HfFeAl in Cmcm
functional: DFT-r2SCAN
shear modulus of elasticity: 94 GPa
E: 228 GPa

ordered LiTe₀.₅S₁.₅ in P2₁/c
functional: DFT-r2SCAN
energy to release solid elemental sulfur: 0.13 eV per S atom
weight loss as sulfur in the first decomposition step: 27.0 %

CaIrSn₂ in Cmcm
functional: the RPA on the bulk modulus (on r2SCAN's orbitals)
RPA bulk modulus: 87.3 GPa

Ba3InAs3 in Pnma
functional: r2SCAN+rVV10
D_calc: 5.36 g/cm3
energy relative to competing phases: -36 meV/atom
cohesive energy E_c: 3.88 eV/atom